Relaxed structures from a DFT study of SiH2Cl2 adsorbed on Si-terminated CoSi2(111) precovered with 2.7 Me-amd per nm²

They can include metastable forms and reference structures, such as a clean host or a free molecule. Learned potentials proposed many of the starting structures, and made any amorphous part.

A slab (C16Cl2Co48H38N8Si97), relaxed in rev-vdW-DF2 with the first 72 atoms held:
209
Lattice="13.1029 0 0 -6.5515 11.3475 0 0 0 30" pbc="T T F"
Si 4.368 0 6
Si 10.919 0 6
Si 1.092 1.891 6
Si 7.643 1.891 6
Si -2.184 3.783 6
Si 4.368 3.783 6
Si 1.092 5.674 6
Si 7.643 5.674 6
Si -2.184 7.565 6
Si 4.368 7.565 6
Si -5.46 9.456 6
Si 1.092 9.456 6
Co 2.184 0 6.772
Co 8.735 0 6.772
Co -1.092 1.891 6.772
Co 5.46 1.891 6.772
Co 2.184 3.783 6.772
Co 8.735 3.783 6.772
Co -1.092 5.674 6.772
Co 5.459 5.674 6.772
Co -4.368 7.565 6.772
Co 2.184 7.565 6.772
Co -1.092 9.456 6.772
Co 5.459 9.456 6.772
Si 0 0 7.544
Si 6.551 0 7.544
Si 3.276 1.891 7.544
Si 9.827 1.891 7.544
Si 0 3.783 7.544
Si 6.551 3.783 7.544
Si -3.276 5.674 7.544
Si 3.276 5.674 7.544
Si 0 7.565 7.544
Si 6.551 7.565 7.544
Si -3.276 9.456 7.544
Si 3.276 9.456 7.544
Si 2.184 0 9.088
Si 8.735 0 9.088
Si -1.092 1.891 9.088
Si 5.46 1.891 9.088
Si 2.184 3.783 9.088
Si 8.735 3.783 9.088
Si -1.092 5.674 9.088
Si 5.459 5.674 9.088
Si -4.368 7.565 9.088
Si 2.184 7.565 9.088
Si -1.092 9.456 9.088
Si 5.459 9.456 9.088
Co 0 0 9.861
Co 6.551 0 9.861
Co 3.276 1.891 9.861
Co 9.827 1.891 9.861
Co 0 3.783 9.861
Co 6.551 3.783 9.861
Co -3.276 5.674 9.861
Co 3.276 5.674 9.861
Co 0 7.565 9.861
Co 6.551 7.565 9.861
Co -3.276 9.456 9.861
Co 3.276 9.456 9.861
Si 4.368 0 10.633
Si 10.919 0 10.633
Si 1.092 1.891 10.633
Si 7.643 1.891 10.633
Si -2.184 3.783 10.633
Si 4.368 3.783 10.633
Si 1.092 5.674 10.633
Si 7.643 5.674 10.633
Si -2.184 7.565 10.633
Si 4.368 7.565 10.633
Si -5.46 9.456 10.633
Si 1.092 9.456 10.633
Si 3.265 1.901 12.171
Si 9.809 1.897 12.175
Si 0.012 3.803 12.178
Si 6.564 3.796 12.176
Si 3.292 5.652 12.174
Si 9.827 5.663 12.176
Si -0.023 7.552 12.17
Si 6.535 7.564 12.179
Si -3.269 9.472 12.179
Si 3.287 9.471 12.169
Si -6.533 11.333 12.179
Si 0.01 11.329 12.176
Co 4.375 0.036 12.943
Co 10.941 0.024 12.937
Co 1.079 1.898 12.933
Co -2.173 3.775 12.94
Co 4.337 7.569 12.939
Co 1.112 9.414 12.943
Co 7.614 1.885 12.964
Co 4.387 3.751 12.963
Co 1.118 5.696 12.957
Co 7.651 5.697 12.966
Co -2.218 7.565 12.966
Co -5.443 9.427 12.96
Si -1.091 9.458 13.628
Si 2.188 11.34 13.637
Si 2.176 0.007 13.691
Si -1.089 1.91 13.743
Si 2.19 3.785 13.692
Si 8.738 3.78 13.666
Si -1.086 5.677 13.669
Si 5.457 5.674 13.665
Si 5.453 9.458 13.681
Si 5.465 1.889 13.793
Si 2.189 7.555 13.779
Si 8.732 7.55 13.807
Si 4.355 0.038 15.226
Si 10.938 0.065 15.216
Si 1.053 1.897 15.213
Si 4.328 7.558 15.226
Si 1.094 9.364 15.239
Si 7.658 9.395 15.246
Si 7.584 1.897 15.292
Si 4.423 3.729 15.271
Si -2.166 3.777 15.257
Si 1.125 5.72 15.266
Si 7.691 5.679 15.297
Si -2.255 7.54 15.292
Co 8.741 3.753 15.934
Co -1.086 5.702 15.941
Co 5.481 5.675 15.935
Co -1.133 9.445 15.885
Co 2.152 11.324 15.901
Co 2.2 3.779 15.991
Co 5.443 9.472 15.987
Co -4.419 11.342 16.006
Co -1.071 1.934 16.142
Co 5.444 1.847 16.335
Co 2.222 7.546 16.305
Co 8.721 7.55 16.359
Si 3.306 9.56 16.547
Si 0.041 11.22 16.537
Si 3.167 1.882 16.587
Si 9.804 1.878 16.645
Si 0.03 3.897 16.604
Si 3.35 5.572 16.618
Si 6.439 7.568 16.574
Si -3.242 9.537 16.568
Si 6.569 3.817 16.735
Si 9.862 5.594 16.738
Si -0.038 7.588 16.706
Si 6.531 11.29 16.655
N 12.396 1.154 18.044
H 1.222 1.962 18.28
H 4.454 7.361 18.346
N 2.411 7.847 18.31
H -2.135 11.179 18.326
N 10.086 1.252 18.409
N 5.338 1.721 18.362
N 8.679 7.645 18.394
H -5.463 9.47 18.363
N 0.116 7.965 18.497
N 6.355 3.776 18.56
H -2.11 3.942 18.62
N -3.257 5.671 18.57
H -1.946 8.072 18.648
H 7.005 5.739 18.667
C 11.272 0.858 18.815
H 8.075 1.594 18.786
C 0.395 1.625 18.918
C 3.685 7.741 19.029
C 1.334 8.094 19.049
C 4.8 0.554 19.057
C 5.816 2.685 19.136
C 8.031 8.753 19.095
C -3.87 6.712 19.162
C 8.91 1.058 19.257
H 2.938 3.202 19.269
C 10.447 4.585 19.326
C -1.073 8.151 19.305
H 2.08 11.342 19.323
C 6.716 4.936 19.355
H 4.045 8.714 19.406
H 0.042 2.471 19.531
H 0.78 0.827 19.574
H 5.578 0.044 19.658
H 3.964 0.822 19.729
H 7.179 8.405 19.712
H 9.686 3.965 19.836
H -1.11 9.149 19.775
H -4.366 9.298 19.751
H 5.86 5.307 19.947
H 3.605 7.037 19.876
H 7.557 4.725 20.035
H 5.756 10.791 20.049
C 11.445 0.12 20.113
H -1.93 4.948 20.07
H -1.144 7.385 20.098
Cl 0.894 5.07 20.175
H 9.088 1.467 20.266
H 4 10.874 20.343
Si 2.595 3.963 20.494
C 1.416 8.532 20.49
C 5.839 2.532 20.637
H 0.795 9.428 20.641
C -3.925 6.82 20.665
H 2.439 8.768 20.792
H 6.544 1.73 20.917
H 11.618 0.809 20.957
H 4.863 2.226 21.037
H 3.66 4.885 20.962
H 8.137 6.909 21.01
H -3.403 7.727 21.008
H 6.152 3.447 21.147
H 9.632 5.956 21.158
H 1.029 7.754 21.166
Cl 2.215 2.635 22.052

A slab (C16Cl2Co48H38N8Si97), relaxed in rev-vdW-DF2 with the first 72 atoms held:
209
Lattice="13.1029 0 0 -6.5515 11.3475 0 0 0 30" pbc="T T F"
Si 4.368 0 6
Si 10.919 0 6
Si 1.092 1.891 6
Si 7.643 1.891 6
Si -2.184 3.783 6
Si 4.368 3.783 6
Si 1.092 5.674 6
Si 7.643 5.674 6
Si -2.184 7.565 6
Si 4.368 7.565 6
Si -5.46 9.456 6
Si 1.092 9.456 6
Co 2.184 0 6.772
Co 8.735 0 6.772
Co -1.092 1.891 6.772
Co 5.46 1.891 6.772
Co 2.184 3.783 6.772
Co 8.735 3.783 6.772
Co -1.092 5.674 6.772
Co 5.459 5.674 6.772
Co -4.368 7.565 6.772
Co 2.184 7.565 6.772
Co -1.092 9.456 6.772
Co 5.459 9.456 6.772
Si 0 0 7.544
Si 6.551 0 7.544
Si 3.276 1.891 7.544
Si 9.827 1.891 7.544
Si 0 3.783 7.544
Si 6.551 3.783 7.544
Si -3.276 5.674 7.544
Si 3.276 5.674 7.544
Si 0 7.565 7.544
Si 6.551 7.565 7.544
Si -3.276 9.456 7.544
Si 3.276 9.456 7.544
Si 2.184 0 9.088
Si 8.735 0 9.088
Si -1.092 1.891 9.088
Si 5.46 1.891 9.088
Si 2.184 3.783 9.088
Si 8.735 3.783 9.088
Si -1.092 5.674 9.088
Si 5.459 5.674 9.088
Si -4.368 7.565 9.088
Si 2.184 7.565 9.088
Si -1.092 9.456 9.088
Si 5.459 9.456 9.088
Co 0 0 9.861
Co 6.551 0 9.861
Co 3.276 1.891 9.861
Co 9.827 1.891 9.861
Co 0 3.783 9.861
Co 6.551 3.783 9.861
Co -3.276 5.674 9.861
Co 3.276 5.674 9.861
Co 0 7.565 9.861
Co 6.551 7.565 9.861
Co -3.276 9.456 9.861
Co 3.276 9.456 9.861
Si 4.368 0 10.633
Si 10.919 0 10.633
Si 1.092 1.891 10.633
Si 7.643 1.891 10.633
Si -2.184 3.783 10.633
Si 4.368 3.783 10.633
Si 1.092 5.674 10.633
Si 7.643 5.674 10.633
Si -2.184 7.565 10.633
Si 4.368 7.565 10.633
Si -5.46 9.456 10.633
Si 1.092 9.456 10.633
Si 6.539 0.013 12.17
Si 3.249 1.896 12.181
Si 9.804 1.877 12.186
Si -0.005 3.759 12.173
Si 6.56 3.792 12.184
Si 3.278 5.634 12.168
Si -3.252 5.654 12.182
Si -0.029 7.565 12.172
Si 6.566 7.568 12.169
Si -3.267 9.475 12.177
Si 3.292 9.484 12.164
Si -6.54 11.344 12.181
Co 1.075 5.654 12.898
Co 7.676 5.701 12.945
Co 4.369 7.556 12.893
Co 1.093 9.474 12.892
Co 4.377 0.032 12.975
Co 10.937 0.027 12.991
Co 1.071 1.904 13.007
Co 7.606 1.883 12.966
Co 4.383 3.749 12.987
Co 10.932 3.737 12.95
Co -2.215 7.566 12.975
Co -5.444 9.435 12.977
Si 5.465 5.677 13.643
Si 2.182 7.562 13.567
Si 5.457 9.445 13.641
Si 2.184 0.003 13.659
Si 2.189 3.797 13.723
Si 8.737 3.773 13.678
Si -1.102 5.663 13.684
Si -1.091 9.467 13.653
Si 2.188 11.336 13.705
Si -1.081 1.881 13.832
Si 5.449 1.891 13.828
Si -4.365 7.575 13.809
Si -2.151 3.729 15.244
Si 1.04 5.686 15.179
Si 7.67 5.703 15.228
Si 4.313 7.543 15.177
Si 1.084 9.451 15.176
Si 10.963 0.016 15.317
Si 4.375 0.057 15.311
Si 7.593 1.84 15.258
Si 1.062 1.955 15.346
Si 4.367 3.733 15.316
Si -2.237 7.588 15.299
Si -5.429 9.434 15.308
Co 2.105 7.554 15.808
Co 2.171 0.035 15.914
Co 5.455 5.649 15.914
Co 5.447 9.425 15.901
Co -1.108 9.481 15.919
Co 8.729 3.75 15.968
Co 2.206 3.891 16.032
Co -1.141 5.68 15.985
Co 2.23 11.282 16.022
Co 8.704 7.546 16.339
Co -1.086 1.923 16.352
Co 5.484 1.866 16.364
Si 9.726 1.858 16.58
Si 6.595 3.871 16.573
Si 9.848 5.57 16.582
Si 6.414 7.547 16.561
Si -0.01 7.587 16.595
Si 0.083 11.209 16.648
Si 3.22 1.923 16.73
Si 0.066 3.93 16.69
Si 3.261 9.286 16.708
Si -3.266 9.511 16.7
Si 6.564 11.291 16.693
Si 3.29 5.892 16.764
H 7.694 1.884 18.376
N 11.796 1.9 18.369
N 5.595 2.001 18.387
H 10.899 3.801 18.391
H 7.554 5.66 18.367
N 8.79 7.362 18.357
N 3.661 6.497 18.54
N 3.308 8.864 18.545
N -3.112 9.317 18.511
N 6.329 11.224 18.51
N 3.301 2.072 18.55
H 1.233 2.177 18.612
H 7.268 9.376 18.553
H -2.03 11.078 18.564
H 4.411 4.562 18.657
H 3.115 10.937 18.706
H 1.088 5.877 18.785
C 12.245 0.899 19.115
C 6.873 1.964 19.099
C 4.509 2.106 19.144
C 11.139 2.992 19.091
C 8.102 6.291 19.078
C -3.654 8.239 19.106
C 3.5 7.681 19.165
C 2.072 2.164 19.318
C 4.117 5.362 19.35
C 6.851 10.099 19.265
C -2.424 10.344 19.274
H -1.383 5.938 19.43
C 3.119 10.063 19.375
H 10.188 2.663 19.553
H 8.804 5.638 19.629
H 7.043 2.879 19.695
H 6.934 1.089 19.774
Si 0.033 6.168 19.777
H 7.368 6.699 19.8
H 6.06 9.575 19.831
H -1.567 9.938 19.833
H 2.014 3.095 19.905
H -1.319 3.399 19.887
H 2.146 10.045 19.895
H 1.949 1.302 19.997
H 3.324 4.974 20.013
H 5.002 5.618 19.954
H -5.453 10.404 19.965
H -3.108 10.86 19.973
H 3.924 10.183 20.113
Cl 0.193 8.111 20.51
C 12.1 0.934 20.615
C 4.618 2.228 20.642
C -3.563 8.068 20.6
C 3.625 7.683 20.674
H 11.052 1.101 20.904
H 5.26 3.079 20.917
H -3.203 7.061 20.854
H -0.424 1.773 21.034
H 4.687 7.784 20.965
H 12.447 0.011 21.088
H 5.09 1.328 21.068
H 3.644 2.364 21.119
H 3.252 6.75 21.109
H -4.558 8.177 21.061
H 3.07 8.503 21.131
H -2.889 8.796 21.058
Cl 0.451 4.952 21.455

A slab (C16Cl2Co48H38N8Si97), relaxed in rev-vdW-DF2 with the first 72 atoms held:
209
Lattice="13.1029 0 0 -6.5515 11.3475 0 0 0 30" pbc="T T F"
Si 4.368 0 6
Si 10.919 0 6
Si 1.092 1.891 6
Si 7.643 1.891 6
Si -2.184 3.783 6
Si 4.368 3.783 6
Si 1.092 5.674 6
Si 7.643 5.674 6
Si -2.184 7.565 6
Si 4.368 7.565 6
Si -5.46 9.456 6
Si 1.092 9.456 6
Co 2.184 0 6.772
Co 8.735 0 6.772
Co -1.092 1.891 6.772
Co 5.46 1.891 6.772
Co 2.184 3.783 6.772
Co 8.735 3.783 6.772
Co -1.092 5.674 6.772
Co 5.459 5.674 6.772
Co -4.368 7.565 6.772
Co 2.184 7.565 6.772
Co -1.092 9.456 6.772
Co 5.459 9.456 6.772
Si 0 0 7.544
Si 6.551 0 7.544
Si 3.276 1.891 7.544
Si 9.827 1.891 7.544
Si 0 3.783 7.544
Si 6.551 3.783 7.544
Si -3.276 5.674 7.544
Si 3.276 5.674 7.544
Si 0 7.565 7.544
Si 6.551 7.565 7.544
Si -3.276 9.456 7.544
Si 3.276 9.456 7.544
Si 2.184 0 9.088
Si 8.735 0 9.088
Si -1.092 1.891 9.088
Si 5.46 1.891 9.088
Si 2.184 3.783 9.088
Si 8.735 3.783 9.088
Si -1.092 5.674 9.088
Si 5.459 5.674 9.088
Si -4.368 7.565 9.088
Si 2.184 7.565 9.088
Si -1.092 9.456 9.088
Si 5.459 9.456 9.088
Co 0 0 9.861
Co 6.551 0 9.861
Co 3.276 1.891 9.861
Co 9.827 1.891 9.861
Co 0 3.783 9.861
Co 6.551 3.783 9.861
Co -3.276 5.674 9.861
Co 3.276 5.674 9.861
Co 0 7.565 9.861
Co 6.551 7.565 9.861
Co -3.276 9.456 9.861
Co 3.276 9.456 9.861
Si 4.368 0 10.633
Si 10.919 0 10.633
Si 1.092 1.891 10.633
Si 7.643 1.891 10.633
Si -2.184 3.783 10.633
Si 4.368 3.783 10.633
Si 1.092 5.674 10.633
Si 7.643 5.674 10.633
Si -2.184 7.565 10.633
Si 4.368 7.565 10.633
Si -5.46 9.456 10.633
Si 1.092 9.456 10.633
Si 0.028 0.011 12.182
Si 6.551 0.009 12.171
Si 3.27 1.906 12.172
Si 9.8 1.891 12.174
Si 0.014 3.774 12.165
Si 6.533 3.795 12.188
Si 3.289 5.645 12.179
Si 9.829 5.655 12.177
Si -0.01 7.542 12.18
Si 6.567 7.562 12.167
Si -3.26 9.486 12.178
Si 3.286 9.476 12.171
Co 10.938 0.031 12.942
Co -2.165 3.749 12.93
Co -2.221 7.571 12.944
Co 4.373 7.566 12.896
Co 1.091 9.445 12.901
Co 4.384 0.042 12.952
Co 1.105 1.92 12.981
Co 7.609 1.898 12.975
Co 4.346 3.757 13.025
Co 1.115 5.647 12.963
Co 7.66 5.682 12.972
Co -5.428 9.439 12.957
Si -1.093 5.662 13.621
Si 5.467 9.46 13.632
Si 2.183 11.345 13.649
Si 2.187 0.009 13.688
Si 8.742 3.769 13.67
Si 5.465 5.687 13.662
Si 2.193 7.566 13.667
Si -1.091 9.459 13.67
Si -1.077 1.893 13.751
Si 5.458 1.908 13.814
Si 2.182 3.788 13.828
Si 8.73 7.556 13.795
Si 4.396 0.034 15.232
Si 10.899 0.036 15.236
Si -2.159 3.747 15.225
Si -2.237 7.588 15.24
Si 4.361 7.594 15.177
Si 1.086 9.429 15.178
Si 1.069 1.933 15.272
Si 7.576 1.903 15.308
Si 4.366 3.769 15.343
Si 1.096 5.665 15.268
Si 7.661 5.697 15.297
Si 7.639 9.379 15.256
Co 8.758 3.759 15.946
Co -1.118 5.718 15.872
Co 5.465 5.675 15.931
Co 5.424 9.468 15.904
Co 2.144 11.342 15.917
Co 2.17 7.574 15.982
Co -1.118 9.459 15.98
Co -4.414 11.346 15.989
Co -1.05 1.927 16.14
Co 8.728 7.568 16.321
Co 5.429 1.886 16.375
Co 2.162 3.808 16.367
Si 3.202 1.826 16.564
Si 9.872 5.584 16.564
Si 3.345 5.809 16.582
Si -0.008 7.578 16.591
Si 3.259 9.474 16.613
Si -3.256 9.557 16.572
Si 0.056 11.238 16.619
Si 6.51 11.259 16.587
Si 9.83 1.864 16.657
Si 6.603 3.832 16.73
Si -0.086 3.907 16.702
Si 6.46 7.578 16.685
N 12.465 1.083 18.082
H 1.32 1.815 18.349
N -4.283 7.734 18.34
N 10.152 1.266 18.425
N 5.48 1.736 18.397
H 4.285 4.049 18.412
N 2.201 4.146 18.376
H -2.201 7.466 18.378
H -2.197 11.307 18.388
N -0.093 4.168 18.51
N 6.527 7.754 18.496
N 6.71 3.674 18.559
H -2.169 4.009 18.577
H 7.897 5.375 18.618
H 4.463 7.501 18.59
C 11.335 0.859 18.845
H 8.123 1.5 18.767
C 0.566 1.282 18.937
H 0.95 9.549 18.87
C 4.769 0.676 19.108
C 3.459 4.165 19.116
C 1.105 4.309 19.107
C -3.012 7.748 19.063
C 7.73 7.884 19.083
H 1.015 0.323 19.246
C 6.118 2.619 19.155
C 8.993 1.099 19.296
C -1.336 4.226 19.262
C 7.475 4.647 19.322
C 5.292 7.772 19.26
H 8.788 0.039 19.512
H 0.215 7.186 19.507
H -2.773 8.745 19.471
H 3.924 1.083 19.7
H 3.621 5.117 19.654
H -1.515 5.225 19.692
H 5.07 8.768 19.67
H 5.426 0.118 19.793
H 0.315 1.875 19.829
H 3.493 3.342 19.852
H 8.323 4.181 19.855
H -3.017 7.029 19.904
Si 0.737 8.51 19.907
H 6.843 5.188 20.049
H -1.357 3.479 20.077
H 5.312 7.039 20.085
C 11.443 0.165 20.175
H 9.139 1.644 20.244
H 4.084 10.773 20.279
H 5.853 10.998 20.278
C 1.185 4.574 20.587
C 7.824 8.175 20.558
C 6.168 2.46 20.653
H -4.543 8.97 20.745
H 1.907 5.372 20.806
H 6.591 1.482 20.93
H 11.342 0.874 21.015
H 0.217 4.866 21.005
Cl 2.512 8.197 20.956
H 6.859 8.487 20.971
H 5.153 2.49 21.079
H 6.762 3.242 21.134
H 1.531 3.671 21.12
H 8.165 7.289 21.119
Cl -0.588 9.267 21.342
